Simulation summary

Compound & Space group & Method & Result \\
\hline
Cs$_{4}$BaPu$_{3}$O$_{12}$ & R-3, No. 148 & r²SCAN+U & magnitude of the Pu spin magnetic moment with spin-orbit coupling 1.73 Bohr magnetons \\
AuGa$_{2}$Cl$_{8}$ & C2/m, No. 12 & r²SCAN+rVV10 & magnitude of the Au spin magnetic moment with spin-orbit coupling 0.45 Bohr magnetons \\
Pu$_{2}$BrCl$_{3}$ & C2/m, No. 12 & r²SCAN+U & magnitude of the Pu spin magnetic moment with spin-orbit coupling 5.32 Bohr magnetons; total spin magnetic moment with spin-orbit coupling 11.73 μB per formula unit \\
K$_{2}$ReO$_{4}$ & C2/m, No. 12 & r2SCAN meta-GGA & magnitude of the Re spin magnetic moment with spin-orbit coupling 0.28 Bohr magnetons \\
Cr$_{2}$Pt$_{5}$Al & Pbam, No. 55 & r2SCAN meta-GGA & magnitude of the Cr spin magnetic moment with spin-orbit coupling 3.24 Bohr magnetons; total spin magnetic moment with spin-orbit coupling 7.12 μB per formula unit \\
ThPu$_{2}$Se$_{3}$ & C2/m, No. 12 & r²SCAN+rVV10 & magnitude of the Pu spin magnetic moment with spin-orbit coupling 4.83 Bohr magnetons \\
Fr$_{2}$MnTe$_{2}$S$_{6}$ & P-3c1, No. 165 & r²SCAN+rVV10 & magnitude of the Mn spin magnetic moment with spin-orbit coupling 4.35 Bohr magnetons \\
Mo2CrPtN & P4/mmm & r2SCAN meta-GGA & magnitude of the Cr spin magnetic moment with spin-orbit coupling 2.20 Bohr magnetons \\
CsNpTe$_{2}$ & R-3m, No. 166 & r²SCAN+rVV10 & magnitude of the Np spin magnetic moment with spin-orbit coupling 3.73 Bohr magnetons; total spin magnetic moment with spin-orbit coupling 3.88 μB per formula unit \\
Ba$_{2}$NpNbO$_{6}$ & C2/m, No. 12 & r²SCAN+U & magnitude of the Np spin magnetic moment with spin-orbit coupling 3.14 Bohr magnetons \\
μ-Ta$_{7}$Fe$_{6}$ & - & r2SCAN meta-GGA & magnitude of the Fe spin magnetic moment with spin-orbit coupling 2.29 Bohr magnetons \\
Ti$_{8}$PdSi$_{2}$Sb$_{4}$ & I-42m, No. 121 & r2SCAN meta-GGA & magnitude of the Ti spin magnetic moment with spin-orbit coupling 0.30 Bohr magnetons \\